Relaxed structures from a DFT study of an ordered monolayer of the carboxylic acid C13H26O2 (R-COOH → RCOO* + H*, R = dodecyl, H* on a surface anion) on bare rutile GeO2(110)

They can include metastable forms, forms that only their symmetry keeps from distorting, and reference structures, such as a clean host or a free molecule. Many lattices were held, and may come from another functional. Learned potentials proposed many of the starting structures, and made any amorphous part.

A slab (39 C, 32 Ge, 78 H and 70 O atoms), relaxed in rev-vdW-DF2 with the first 48 atoms held:
219
Lattice="1.0078 8.4022 0 -8.2938 1.6804 0 0 0 48" pbc="T T F"
O -4.149 0.84 1
O -1.823 2.521 1
O 0.502 4.201 1
O -5.466 7.562 1
Ge -2.986 1.681 2.066
Ge -0.66 3.361 2.066
Ge -6.629 6.722 2.066
Ge -4.303 8.402 2.066
O -6.456 1.584 2.163
O -4.131 3.264 2.163
O -7.81 3.457 2.162
O -1.805 4.944 2.163
O -5.484 5.137 2.162
O 0.52 6.625 2.163
O -3.159 6.818 2.162
O -0.833 8.498 2.162
Ge -0.002 0 2.459
Ge -5.97 3.361 2.459
Ge -3.645 5.041 2.459
Ge -1.319 6.722 2.459
O -1.823 2.52 3.44
O 0.502 4.2 3.44
O -5.466 7.561 3.44
O -3.141 9.242 3.44
O -0.002 0 4.256
O -5.971 3.361 4.256
O -3.645 5.041 4.256
O -1.32 6.722 4.256
Ge -1.824 2.52 5.282
Ge 0.501 4.2 5.282
Ge -5.467 7.561 5.282
Ge -3.141 9.242 5.282
O -2.272 0.692 5.391
O 0.053 2.372 5.391
O -3.701 2.668 5.39
O -1.375 4.349 5.39
O -5.915 5.733 5.391
O -3.59 7.413 5.391
O -7.344 7.71 5.39
O -5.018 9.39 5.39
Ge -7.133 2.52 5.512
Ge -4.808 4.201 5.512
Ge -2.482 5.881 5.512
Ge -0.157 7.562 5.512
O -5.971 3.36 6.677
O -3.645 5.041 6.677
O -1.32 6.721 6.677
O 1.006 8.402 6.677
O -4.158 0.86 7.309
O -1.836 2.528 7.312
O 0.492 4.212 7.293
O -5.478 7.578 7.296
Ge -2.992 1.688 8.538
Ge -0.67 3.366 8.516
Ge -6.634 6.726 8.51
O -3.193 6.87 8.539
Ge -4.306 8.409 8.514
Ge -0.013 0.011 8.615
O -6.433 1.552 8.6
O -4.109 3.229 8.596
Ge -5.977 3.371 8.636
O -7.843 3.507 8.553
O -1.779 4.912 8.582
Ge -3.65 5.053 8.627
O -5.523 5.184 8.554
O 0.54 6.591 8.601
Ge -1.332 6.729 8.645
O -0.875 8.544 8.557
O -1.813 2.508 9.802
O 0.493 4.187 9.755
O -5.449 7.557 9.761
O -3.133 9.228 9.79
O -0.07 0.082 10.497
O -5.993 3.398 10.544
O -3.652 5.09 10.49
O -1.395 6.779 10.55
O -5.947 5.754 11.645
O -7.373 7.747 11.59
Ge -4.189 0.883 11.699
Ge -7.169 2.539 11.732
Ge -1.844 2.561 11.736
O -3.714 2.688 11.695
Ge 0.491 4.242 11.658
O -1.364 4.371 11.732
Ge -5.5 7.577 11.676
Ge -0.181 7.59 11.746
O -5.058 9.402 11.688
O 0.04 2.422 11.845
Ge -4.787 4.268 11.776
Ge -2.538 5.882 11.829
O -2.321 0.736 11.887
O -3.632 7.485 11.87
O -7.277 10.065 12.947
O -5.983 3.368 13.026
O -3.691 5.074 12.975
O -1.291 6.704 13.013
H -5.472 2.656 13.523
O -7.605 6.097 13.645
O -5.742 7.458 13.645
O -4.514 1.223 13.727
O -1.972 2.771 13.72
H -1.749 7.326 13.741
H -0.317 0.747 13.854
C -6.691 6.8 14.21
C -1.327 2.381 14.745
O -0.468 1.434 14.794
O -2.317 8.046 14.833
C -3.141 8.995 14.798
H -3.082 4.539 15.484
H -0.026 6.791 15.509
H -6.682 9.108 15.61
H -6.28 2.534 15.728
H -1.445 5.136 15.684
C -6.784 6.947 15.702
H -4.64 3.169 15.915
C -7.353 8.339 16.027
C -4.768 1.005 16.123
C -1.642 3.013 16.074
C -2.182 4.437 16.115
H -7.43 6.154 16.105
H -5.775 6.832 16.134
C -5.345 2.411 16.303
H -4.546 8.654 16.318
H -2.37 2.327 16.552
H -0.734 2.92 16.693
H -2.99 9.21 16.888
H -3.922 6.362 17.278
H -0.75 8.414 17.273
H -0.12 0.63 17.408
H -2.265 6.934 17.439
C 0.746 6.882 17.523
H -7.128 4.203 17.589
C -2.471 4.786 17.577
H -5.482 4.829 17.715
C -5.615 2.67 17.793
C -2.982 6.196 17.84
C 0.2 8.276 17.824
H 0.061 6.116 17.931
H -3.198 4.057 17.984
C -6.165 4.058 18.117
H -6.585 8.417 18.053
H -6.312 1.902 18.177
H -1.548 4.629 18.172
H -4.675 2.517 18.36
H -2.518 1.685 19.069
H -4.674 8.025 19.132
H -0.866 2.287 19.182
C -3.217 6.438 19.332
C -0.018 8.536 19.311
H -3.01 8.59 19.285
H 0.416 4.15 19.454
C -1.558 1.534 19.602
C -6.366 4.287 19.619
H -6.229 6.447 19.558
H -3.931 5.686 19.718
C -3.723 7.837 19.669
H -0.713 7.782 19.726
H -2.272 6.251 19.88
H 0.937 8.389 19.855
H -7.046 3.514 20.022
C -6.908 5.674 19.967
H -5.401 4.131 20.142
H -3.254 3.356 20.858
H -1.602 3.96 20.956
H -5.409 9.63 20.992
H -4.756 1.808 21.103
C -1.761 1.806 21.09
C -3.934 8.056 21.165
H -0.301 5.774 21.31
C -2.291 3.207 21.384
H -6.943 8.065 21.396
H -2.451 1.053 21.513
C -7.088 5.905 21.469
C -4.445 9.453 21.509
H -0.8 1.658 21.621
H -4.64 7.298 21.553
H -2.981 7.871 21.698
C 0.673 5.617 21.815
H -7.768 5.137 21.882
H -6.119 5.746 21.981
H -3.984 5.014 22.676
H -2.335 5.627 22.748
H -7.118 2.846 22.865
C -2.478 3.473 22.875
C -5.634 1.277 23.008
H -5.458 3.433 22.952
C -3.011 4.869 23.185
H -1.001 7.399 23.171
H -3.159 2.714 23.302
C 0.507 5.85 23.318
H 0.65 8.012 23.254
C -6.145 2.67 23.365
H -1.51 3.326 23.394
H -5.319 8.919 23.413
H -4.668 1.1 23.522
H -0.169 5.082 23.737
C -0.025 7.24 23.671
H -6.814 7.374 23.822
H -4.706 6.683 24.526
H -3.048 7.305 24.555
C -3.178 5.135 24.681
H -7.813 4.454 24.762
C -6.302 2.885 24.87
H -6.151 5.061 24.854
C -3.711 6.534 24.977
H -2.736 0.608 25.064
H -1.082 1.244 25.142
H -3.851 4.374 25.114
C -6.827 4.275 25.223
H -2.203 4.99 25.183
C -0.187 7.466 25.176
H -6.979 2.113 25.277
H -5.326 2.714 25.362
C -1.744 0.449 25.519
H -0.851 6.689 25.594
H 0.791 7.32 25.671
H -3.803 6.722 26.059
H -6.937 4.408 26.311
H -1.851 0.588 26.606

A slab (39 C, 32 Ge, 78 H and 70 O atoms), relaxed in rev-vdW-DF2 with the first 48 atoms held:
219
Lattice="4.6508 3.3609 0 -7.286 10.0826 0 0 0 48" pbc="T T F"
O 0.502 4.201 1
O 2.828 5.882 1
O -3.141 9.242 1
O -0.815 10.923 1
Ge -0.66 3.361 2.066
Ge 1.665 5.041 2.066
Ge -4.303 8.402 2.066
Ge -1.978 10.083 2.066
O 0.484 1.776 2.162
O 2.809 3.457 2.162
O -1.805 4.944 2.163
O 0.52 6.625 2.163
O -3.159 6.818 2.162
O -0.833 8.498 2.162
O -5.448 9.986 2.163
O -3.123 11.666 2.163
Ge 2.324 1.68 2.459
Ge 4.649 3.361 2.459
Ge -1.319 6.722 2.459
Ge 1.006 8.402 2.459
O 0.502 4.2 3.44
O 2.827 5.881 3.44
O -3.141 9.242 3.44
O -0.816 10.922 3.44
O 2.323 1.68 4.256
O 4.649 3.361 4.256
O -1.32 6.722 4.256
O 1.006 8.402 4.256
Ge 0.502 4.2 5.282
Ge 2.827 5.881 5.282
Ge -3.141 9.242 5.282
Ge -0.816 10.922 5.282
O 0.053 2.372 5.391
O 2.378 4.053 5.391
O -1.375 4.349 5.39
O 0.95 6.029 5.39
O -3.59 7.413 5.391
O -1.264 9.094 5.391
O -5.018 9.39 5.39
O -2.693 11.07 5.39
Ge 1.161 0.84 5.512
Ge 3.486 2.52 5.512
Ge -2.482 5.881 5.512
Ge -0.157 7.562 5.512
O 2.323 1.68 6.677
O 4.649 3.36 6.677
O -1.32 6.721 6.677
O 1.006 8.402 6.677
O 0.502 4.21 7.295
O 2.819 5.887 7.301
O -3.148 9.258 7.297
O -0.828 10.929 7.303
Ge -0.662 3.366 8.501
Ge 1.662 5.049 8.521
O -3.188 6.868 8.545
Ge -4.307 8.407 8.509
Ge -1.985 10.085 8.529
Ge -0.006 0.01 8.627
Ge 2.316 1.685 8.646
O 0.454 1.826 8.552
O 2.772 3.503 8.574
O -1.773 4.91 8.576
Ge -3.648 5.052 8.617
O 0.543 6.586 8.596
O -0.872 8.54 8.569
O -5.424 9.954 8.588
O -3.102 11.633 8.602
Ge -1.329 6.728 8.653
O -1.795 2.522 9.775
O 0.498 4.181 9.761
O -5.451 7.566 9.772
O -3.158 9.231 9.767
O -0.027 0.062 10.509
O -3.652 5.093 10.477
O 2.277 1.707 10.563
O -1.369 6.739 10.569
O 0.941 6.055 11.57
O -2.718 11.096 11.604
Ge -1.837 2.547 11.688
O 2.351 4.074 11.727
Ge 0.498 4.242 11.651
Ge -0.143 7.612 11.743
O -1.294 9.105 11.654
Ge -3.157 9.274 11.688
Ge -0.841 10.93 11.69
Ge 1.123 0.836 11.796
Ge 3.488 2.554 11.768
O -1.36 4.365 11.796
Ge -2.554 5.883 11.811
O -5.023 9.385 11.783
O 0.036 2.436 11.883
O -3.616 7.465 11.85
O 4.629 3.355 12.971
O 0.972 8.383 12.961
O -4.947 11.725 13.007
O -1.326 6.734 13.06
H -0.837 6.033 13.559
O -1.08 10.813 13.646
O 0.614 4.696 13.731
O 2.598 5.853 13.651
O -2.95 9.468 13.67
H 1.989 1.842 13.95
C 1.551 5.419 14.245
C -2.029 10.171 14.224
H -0.153 0.265 14.395
O 1.395 1.899 15.401
O 4.333 3.76 15.429
H -2.836 4.557 15.351
C 1.403 5.826 15.692
C -2.094 10.286 15.729
H -5.439 8.631 15.846
H -1.437 3.633 15.907
H 0.323 5.887 15.916
H -3.044 10.814 15.947
C 0.477 1.291 15.981
C -2.524 3.766 16.057
H -2.22 9.265 16.135
H -4.632 7.102 16.181
H 1.792 4.976 16.285
C -0.916 11.025 16.362
H -2.164 6.257 17.269
C 0.179 1.521 17.447
H -0.903 1.727 17.543
H 0.855 3.557 17.483
C -2.814 4.199 17.497
H 0.759 7.792 17.603
H -4.696 9.783 17.844
H -0.911 5.157 17.866
C -1.115 11.268 17.86
H 0.335 0.56 17.971
H 2.083 2.393 17.969
C -1.987 5.404 17.955
H -2.125 11.696 18.025
C 1.008 2.634 18.069
H 2.033 6.715 18.189
H -3.712 8.41 18.353
H -1.105 10.306 18.411
C -4.721 8.856 18.452
H -1.485 7.846 19.254
C -2.28 5.832 19.396
C 0.665 2.908 19.531
H 1.393 4.939 19.478
H -3.341 6.142 19.481
H -0.407 3.174 19.62
H -0.316 6.642 19.812
H -4.104 11.197 19.802
C -1.375 6.956 19.906
C -4.981 9.224 19.914
H 2.591 3.759 20.021
H -6.027 9.578 20.021
H 0.802 1.989 20.134
C 1.521 4.034 20.106
H -2.169 4.953 20.063
H -2.986 9.948 20.357
C -4.033 10.299 20.448
H -4.909 8.316 20.546
H -0.823 9.349 21.238
C -1.655 7.352 21.358
H 1.977 6.404 21.453
H -2.709 7.677 21.454
C 1.203 4.388 21.556
H 0.139 4.686 21.638
H 0.321 8.124 21.798
H -3.495 12.699 21.758
C -0.733 8.454 21.885
C -4.312 10.699 21.897
H 3.154 5.207 22.006
H -1.556 6.456 22.004
H -5.368 11.023 21.993
C 2.091 5.508 22.096
H 1.316 3.487 22.191
H -2.339 11.485 22.314
C -3.393 11.809 22.41
H -4.212 9.809 22.549
H -4.858 7.489 23.215
C -1.024 8.847 23.335
H -2.071 4.535 23.43
H -2.081 9.167 23.422
C 1.79 5.885 23.544
H 0.729 6.194 23.63
H -0.25 0.782 23.751
H -3.708 6.276 23.79
C -4.766 6.596 23.866
C -3.669 12.209 23.86
H 2.561 2.444 23.962
H -0.902 3.333 23.988
H -0.926 7.953 23.983
C -1.963 3.64 24.076
H 1.897 4.989 24.187
H -6.347 9.652 24.238
C -2.751 13.319 24.374
H -3.561 11.318 24.51
H -4.284 9.028 25.201
C -0.421 10.356 25.311
H -1.494 6.039 25.401
H -1.482 10.659 25.388
C -2.268 4.023 25.523
H 1.32 7.681 25.604
H 0.435 2.267 25.749
C 4.299 3.593 25.843
H -3.112 7.831 25.794
C -4.175 8.123 25.823
H 3.241 3.889 25.98
H -0.32 4.853 25.983
H -0.312 9.47 25.964
C -1.385 5.151 26.055
H -2.153 3.131 26.17
C 0.567 1.347 26.344
H -5.66 11.135 26.267
H -2.844 12.77 26.463
H -4.419 8.4 26.862
H 0.365 1.599 27.397
H -0.962 7.592 27.399
C -1.704 5.544 27.498
H -2.769 5.83 27.57
H 0.241 6.415 27.971
C -0.827 6.685 28.012
H -1.582 4.658 28.149
H -1.068 6.947 29.053

A slab (32 Ge and 64 O atoms), relaxed in rev-vdW-DF2 with the first 48 atoms held:
96
Lattice="4.6508 3.3609 0 -7.286 10.0826 0 0 0 48" pbc="T T F"
O 0.502 4.201 1
O 2.828 5.882 1
O -3.141 9.242 1
O -0.815 10.923 1
Ge -0.66 3.361 2.066
Ge 1.665 5.041 2.066
Ge -4.303 8.402 2.066
Ge -1.978 10.083 2.066
O 0.484 1.776 2.162
O 2.809 3.457 2.162
O -1.805 4.944 2.163
O 0.52 6.625 2.163
O -3.159 6.818 2.162
O -0.834 8.498 2.162
O -5.448 9.986 2.163
O -3.123 11.666 2.163
Ge 2.324 1.68 2.459
Ge 4.649 3.361 2.459
Ge -1.319 6.722 2.459
Ge 1.006 8.402 2.459
O 0.502 4.2 3.44
O 2.827 5.881 3.44
O -3.141 9.242 3.44
O -0.816 10.922 3.44
O 2.323 1.68 4.256
O 4.649 3.361 4.256
O -1.32 6.722 4.256
O 1.006 8.402 4.256
Ge 0.501 4.201 5.282
Ge 2.827 5.881 5.282
Ge -3.142 9.242 5.282
Ge -0.816 10.922 5.282
O 0.053 2.372 5.391
O 2.378 4.053 5.391
O -1.375 4.349 5.39
O 0.95 6.029 5.39
O -3.59 7.413 5.391
O -1.265 9.094 5.391
O -5.018 9.39 5.39
O -2.693 11.071 5.39
Ge 1.161 0.84 5.512
Ge 3.486 2.52 5.512
Ge -2.482 5.881 5.512
Ge -0.157 7.562 5.512
O 2.323 1.68 6.677
O 4.649 3.36 6.677
O -1.32 6.721 6.677
O 1.006 8.402 6.677
O 0.502 4.2 7.28
O 2.828 5.881 7.28
O -3.141 9.242 7.28
O -0.815 10.922 7.28
Ge -0.66 3.36 8.456
Ge 1.665 5.04 8.456
Ge -4.303 8.401 8.456
Ge -1.978 10.082 8.456
O 0.448 1.827 8.577
O 2.773 3.507 8.578
O -1.768 4.893 8.576
O 0.557 6.574 8.576
O -3.195 6.868 8.576
O -0.87 8.548 8.577
O -5.411 9.935 8.577
O -3.086 11.615 8.576
Ge 2.324 1.68 8.696
Ge 4.65 3.36 8.696
Ge -1.319 6.721 8.696
Ge 1.006 8.401 8.696
O 0.503 4.201 9.733
O 2.828 5.881 9.733
O -3.14 9.242 9.733
O -0.815 10.922 9.733
O 2.325 1.68 10.563
O 4.65 3.36 10.564
O -1.318 6.721 10.563
O 1.007 8.4 10.563
Ge 0.504 4.2 11.548
Ge 2.829 5.881 11.548
Ge -3.139 9.241 11.548
Ge -0.814 10.922 11.548
O 0.02 2.42 11.859
O 2.345 4.1 11.859
O -1.338 4.3 11.859
O 0.987 5.98 11.86
O -3.623 7.462 11.859
O -1.297 9.142 11.86
O -4.981 9.341 11.859
O -2.656 11.021 11.859
Ge 1.162 0.838 11.955
Ge 3.487 2.519 11.955
Ge -2.48 5.881 11.955
Ge -0.154 7.561 11.954
O -3.642 5.039 13.045
O -1.317 6.721 13.045
O -4.961 11.761 13.046
O -2.635 13.44 13.046

A slab (39 C, 32 Ge, 78 H and 70 O atoms), relaxed in rev-vdW-DF2 with the first 48 atoms held:
219
Lattice="-10.6193 0 0 1.3176 -6.7217 0 0 0 48" pbc="T T F"
O -2.831 -5.881 1
O -0.506 -4.201 1
O -8.799 -2.521 1
O -6.474 -0.84 1
Ge -1.668 -5.041 2.066
Ge 0.657 -3.361 2.066
Ge -7.637 -1.68 2.066
Ge -5.311 0 2.066
O -0.524 -6.626 2.162
O -5.138 -5.138 2.163
O -8.818 -4.945 2.162
O -2.813 -3.458 2.163
O -6.492 -3.265 2.162
O -0.488 -1.777 2.163
O -4.167 -1.585 2.162
O -8.781 -0.097 2.163
Ge -6.978 -5.041 2.459
Ge -4.652 -3.361 2.459
Ge -2.327 -1.68 2.459
Ge -0.002 0 2.459
O -2.831 -5.882 3.44
O -0.506 -4.202 3.44
O -8.8 -2.521 3.44
O -6.474 -0.841 3.44
O -6.978 -5.041 4.256
O -4.653 -3.361 4.256
O -2.328 -1.68 4.256
O -0.002 0 4.256
Ge -2.832 -5.882 5.282
Ge -0.506 -4.202 5.282
Ge -8.8 -2.521 5.282
Ge -6.475 -0.841 5.282
O -0.955 -6.03 5.391
O -4.708 -5.734 5.39
O -9.249 -4.35 5.391
O -2.383 -4.053 5.39
O -6.923 -2.669 5.391
O -0.058 -2.373 5.39
O -4.598 -0.989 5.391
O -8.351 -0.692 5.39
Ge -8.141 -5.882 5.512
Ge -5.816 -4.201 5.512
Ge -3.49 -2.521 5.512
Ge -1.165 -0.841 5.512
O -6.978 -5.042 6.677
O -4.653 -3.361 6.677
O -2.328 -1.681 6.677
O -0.002 -0.001 6.677
O -2.846 -5.872 7.294
O -0.51 -4.189 7.291
O -8.795 -2.513 7.312
O -6.489 -0.831 7.316
O -0.557 -6.574 8.542
Ge -1.668 -5.037 8.502
Ge 0.658 -3.352 8.516
Ge -7.643 -1.673 8.548
Ge -5.321 -0.001 8.518
Ge 1.307 -6.718 8.636
O -5.115 -5.167 8.614
Ge -6.987 -5.034 8.622
O -8.85 -4.901 8.565
O -2.793 -3.499 8.587
Ge -4.656 -3.347 8.635
O -6.524 -3.219 8.581
O -0.458 -1.813 8.566
Ge -2.329 -1.672 8.626
O -4.203 -1.541 8.551
O -8.753 -0.13 8.592
O -2.83 -5.909 9.75
O -0.496 -4.19 9.754
O -8.796 -2.533 9.796
O -6.465 -0.847 9.805
O -7.018 -5.016 10.53
O -2.343 -1.636 10.491
O -0.024 -0.016 10.514
O -4.691 -3.265 10.555
O -0.965 -6.008 11.641
Ge -2.818 -5.854 11.641
O -2.398 -4.028 11.584
O -4.69 -5.689 11.685
Ge -5.836 -4.182 11.72
Ge -0.53 -4.194 11.668
Ge -8.809 -2.528 11.725
Ge -6.495 -0.803 11.743
O -8.372 -0.712 11.712
Ge -8.201 -5.896 11.756
O -9.27 -4.341 11.763
O -6.927 -2.645 11.839
Ge -3.445 -2.461 11.778
O -0.047 -2.398 11.802
Ge -1.199 -0.844 11.831
O -4.64 -0.938 11.885
O 1.293 -6.7 12.978
O -6.962 -5.074 12.998
O -4.654 -3.389 13.028
O -2.342 -1.679 12.985
H -6.42 -5.82 13.458
O -2.667 -5.589 13.628
H -4.228 -4.059 13.614
O -0.736 -4.338 13.656
O -6.832 -0.412 13.657
O -8.688 -2.765 13.755
H -10.168 -0.694 13.997
C -1.684 -4.987 14.22
C -9.142 -2.271 14.827
H -5.75 -2.328 14.815
H -4.328 -1.292 14.819
C -6.156 -0.246 14.806
O -9.86 -1.202 14.927
C -5.335 -1.415 15.265
O -4.97 -5.919 15.44
H -2.255 -0.45 15.549
H -8.291 -4.956 15.645
H 0.353 -5.983 15.724
C -1.636 -5.116 15.715
H -6.927 -3.868 15.871
C -0.654 -6.247 16.088
H -2.65 -5.338 16.084
H -1.293 -4.159 16.145
C -8.867 -2.922 16.162
C -7.926 -4.119 16.266
H -4.627 -3.63 16.629
H -9.865 -3.188 16.562
H -3.292 -2.484 16.808
H -8.523 -2.105 16.825
C -5.241 -1.559 16.779
C -4.317 -2.711 17.163
H -6.25 -1.736 17.196
H -4.895 -0.613 17.231
H -1.197 -1.811 17.388
H -7.141 -6.577 17.475
C -0.616 -6.513 17.593
H 0.067 -0.606 17.623
H -5.844 -5.415 17.703
C -7.827 -4.537 17.742
C -0.944 -0.896 17.961
H -2.944 -0.062 17.951
C -6.856 -5.677 18.056
H -0.347 -5.581 18.13
H -8.837 -4.809 18.107
H -7.532 -3.651 18.341
H -3.614 -5.033 18.492
H -2.312 -3.856 18.706
C -4.291 -2.988 18.663
C -3.334 -4.114 19.045
H -5.312 -3.241 19.006
H -0.174 -3.25 19.231
H -4.013 -2.064 19.208
H -7.402 -1.323 19.376
H -9.527 -2.04 19.462
C -0.914 -1.226 19.452
C -6.819 -6.011 19.551
H -6.133 -0.114 19.578
C 0.081 -2.333 19.802
H -1.926 -1.521 19.791
H -7.833 -6.295 19.894
C -7.146 -0.395 19.925
H -0.662 -0.313 20.027
H -6.564 -5.093 20.119
H -2.595 -6.444 20.379
C -3.309 -4.408 20.543
H -1.316 -5.244 20.573
C -2.33 -5.516 20.924
H -4.327 -4.681 20.881
H 0.872 -4.687 21.077
H -3.05 -3.482 21.093
H -8.486 -3.472 21.291
H -6.355 -2.722 21.271
C 0.124 -2.666 21.292
C -7.105 -0.694 21.427
H -5.096 -1.501 21.462
C -9.494 -3.767 21.641
H -0.886 -2.964 21.634
C -6.106 -1.787 21.812
H -8.117 -0.982 21.773
H -10.246 -1.75 21.863
H -5.54 -6.485 21.977
H -2.882 -1.114 22.26
H -0.289 -6.628 22.419
C -2.287 -5.803 22.423
H -3.298 -6.081 22.775
C -2.612 -0.181 22.794
H -8.692 -6.11 22.927
H -2.027 -4.873 22.965
H -7.429 -4.891 23.121
C -9.439 -4.088 23.134
H -5.303 -4.097 23.177
C -6.059 -2.071 23.315
H -4.047 -2.871 23.354
C -8.434 -5.185 23.482
H 0.173 -4.386 23.485
H -9.188 -3.168 23.697
C -5.055 -3.156 23.708
H -7.068 -2.361 23.666
H -5.813 -1.136 23.856
H -1.82 -2.499 24.129
H -0.537 -1.295 24.201
C -2.527 -0.464 24.294
C -1.518 -1.561 24.635
H -3.526 -0.746 24.678
H -0.936 -6.254 24.827
H -8.964 -0.827 24.811
H -6.355 -6.34 24.972
C -8.365 -5.494 24.978
H -4.245 -5.469 25.097
C -5.007 -3.426 25.213
C -7.37 -6.604 25.311
H -9.372 -5.773 25.338
H -2.981 -4.241 25.303
H -8.095 -4.572 25.525
C -4.007 -4.516 25.598
H -6.016 -3.707 25.564
H -4.756 -2.487 25.742
C -1.365 -1.808 26.134
H -0.641 -2.613 26.34
H -8.639 -0.08 26.394
H -2.325 -2.096 26.592
H -4.005 -4.702 26.684
H -1.011 -0.901 26.651

A slab (26 C, 24 Ge, 52 H and 52 O atoms), relaxed in rev-vdW-DF2 with the first 36 atoms held:
154
Lattice="-8.2938 1.6804 0 1.3176 -6.7217 0 0 0 48" pbc="T T F"
O -0.506 -4.201 1
O -6.474 -0.84 1
O -4.149 0.84 1
Ge -1.668 -5.041 2.066
Ge 0.657 -3.361 2.066
Ge -5.311 0 2.066
O -5.138 -5.138 2.163
O -2.813 -3.458 2.163
O -6.492 -3.265 2.162
O -0.488 -1.777 2.163
O -4.167 -1.585 2.162
O -1.841 0.096 2.162
Ge -4.652 -3.361 2.459
Ge -2.327 -1.681 2.459
Ge -0.002 0 2.459
O -0.506 -4.202 3.44
O -6.474 -0.841 3.44
O -4.149 0.84 3.44
O -4.653 -3.361 4.256
O -2.328 -1.681 4.256
O -0.002 0 4.256
Ge -0.506 -4.202 5.282
Ge -6.475 -0.841 5.282
Ge -4.149 0.84 5.282
O -0.955 -6.03 5.391
O -2.383 -4.053 5.39
O -6.923 -2.669 5.391
O -0.058 -2.373 5.39
O -4.598 -0.989 5.391
O -6.026 0.988 5.39
Ge -5.816 -4.201 5.512
Ge -3.49 -2.521 5.512
Ge -1.165 -0.841 5.512
O -4.653 -3.361 6.677
O -2.328 -1.681 6.677
O -0.002 -0.001 6.677
O -2.845 -5.864 7.308
O -0.519 -4.188 7.3
O -6.485 -0.823 7.299
Ge -1.674 -5.036 8.521
Ge 0.65 -3.354 8.519
O -6.525 -3.21 8.548
Ge -5.318 0.011 8.519
O -1.883 0.143 8.535
Ge 1.304 -6.709 8.622
O -5.113 -5.165 8.595
O -2.793 -3.488 8.612
Ge -4.664 -3.348 8.636
O -0.467 -1.814 8.586
Ge -2.333 -1.667 8.634
O -4.202 -1.535 8.564
O -0.508 -4.224 9.769
O -6.457 -0.841 9.766
O -4.142 0.828 9.791
O 1.26 -6.667 10.481
O -4.687 -3.324 10.55
O -2.377 -1.584 10.534
O -0.091 -2.345 11.584
Ge -2.861 -5.84 11.702
Ge -0.514 -4.162 11.688
O -2.389 -4.01 11.712
O -6.934 -2.634 11.677
Ge -3.505 -2.477 11.735
Ge -6.519 -0.812 11.68
O -6.045 0.997 11.7
Ge -5.89 -4.202 11.779
Ge -1.151 -0.784 11.801
O -1.009 -5.965 11.873
O -4.64 -0.947 11.881
O 1.309 -6.707 12.969
O -4.655 -3.355 13.033
O -2.318 -1.703 12.991
H -4.138 -4.07 13.513
O -3.114 -5.488 13.704
O -0.343 -3.938 13.671
H -2.782 -1.081 13.739
O -6.756 -0.921 13.651
C 0.567 -3.22 14.225
O -3.301 -0.392 14.814
C -4.014 0.642 14.779
H -7.622 0.81 15.451
H -2.758 -3.407 15.63
H -0.998 -1.408 15.577
H -4.476 -3.836 15.699
C 0.468 -3.011 15.714
C 0.011 -1.566 15.998
C -3.12 -5.497 16.109
H -0.233 -3.745 16.141
C -3.497 -4.018 16.181
H -6.826 -1.5 16.151
H -5.278 0.598 16.464
H -2.289 -5.708 16.802
H -6.651 -4.15 17.176
H -0.057 -6.291 17.317
H -3.212 -1.472 17.279
H -4.914 -1.904 17.445
C 0.006 -1.225 17.487
C -3.552 -3.575 17.646
C 0.948 -6.485 17.74
C -3.906 -2.106 17.861
H -7.287 0.255 17.92
H -0.696 -1.889 18.028
H -2.566 -3.775 18.112
H -4.273 -4.213 18.196
H -6.973 -2.304 18.89
H -3.483 0.394 19.026
H -0.386 -4.415 19.064
C 0.971 -6.096 19.218
H -5.198 -0.008 19.186
C -3.869 -1.711 19.337
C 0.626 -4.627 19.467
H -6.318 -4.627 19.636
C -4.193 -0.24 19.592
H -2.863 -1.936 19.746
H -1.048 -0.019 19.783
H -4.573 -2.348 19.91
H -7.271 -0.44 20.604
H -2.456 -4.465 20.726
H -0.68 -2.549 20.81
H -4.163 -4.877 20.924
C 0.677 -4.231 20.942
C -4.142 0.151 21.068
C 0.338 -2.762 21.194
C -3.149 -5.098 21.315
H -6.605 -2.765 21.34
H -0.015 -4.874 21.52
H -3.133 -0.074 21.469
H -4.843 -0.484 21.644
H -7.535 1.426 22.325
H -2.739 -2.586 22.444
H -0.941 -0.681 22.555
H -4.438 -3.021 22.661
C 0.416 -2.364 22.668
C -3.075 -4.698 22.787
C 0.082 -0.895 22.925
C -3.416 -3.23 23.039
H -6.859 -0.898 23.049
H -2.057 -4.908 23.171
H -0.267 -3.005 23.259
H -3.758 -5.34 23.377
H -6.477 -3.403 24.061
H -3.05 -0.692 24.177
H 0.118 -5.528 24.332
H -4.741 -1.168 24.446
C -8.113 1.185 24.398
C -3.33 -2.831 24.512
C -7.14 -4.068 24.641
C -3.701 -1.368 24.756
H -7.088 0.977 24.761
H -2.304 -3.022 24.879
H -0.489 -1.14 24.996
H -3.993 -3.487 25.107
H -7.044 -3.796 25.703
H -3.611 -1.094 25.818
